Formula  Space group  Functional  Average nearest-neighbor distance at the 9-coordinate Ta site [Å]
monoclinic Ta<sub>2</sub>Al<sub>3</sub>  No. 12  DFT-r2SCAN  2.803